{"compound": "Y2NClI2", "space_group": "P-4m2", "method": "DFT-PBEsol", "volume [Å³/atom]": 25.2}
{"compound": "ScGa2Y3N6", "space_group": "C2/m", "system": "lattice fixed to that of ScGa2In3N6", "method": "DFT (LDA)", "calculated band gap [eV]": 0.66}